HfZrSi3Ge (space group Cm, no. 8) by r2SCAN meta-GGA => mean distance d_avg of the 10 nearest atoms from the Zr site 2.830 Å
ZrPt7Si5Ge3 (space group Pm, no. 6) by GGA-PBEsol => mean distance d_avg of the 10 nearest atoms from the Zr site 2.853 Å
ZrPt7Si8 (space group Pm, no. 6) by r2SCAN meta-GGA => mean distance d_avg of the 10 nearest atoms from the Zr site 2.787 Å
Zr4GeSi7 (space group C2, no. 5) by GGA-PBEsol => mean distance d_avg of the 10 nearest atoms from the Zr site 2.825 Å